Computed values

We ran MS1 on In$_3$Ga$_2$B$_2$P$_7$ (#160) and found that its direction-averaged hole mass m$_h$ (harmonic mean) is 0.286 m₀.
When MgNbPt$_2$ (#123) is calculated with HSEsol, the shear modulus (VRH average) is 106.5 GPa, the Young's modulus E in the Hill approximation is 268.3 GPa, the elastic tensor component C$_{11}$ is 383.7 GPa, the elastic tensor component C$_{12}$ is 65.28 GPa, the elastic tensor component C$_{13}$ is 132.5 GPa and the elastic tensor component C$_{33}$ is 257.9 GPa.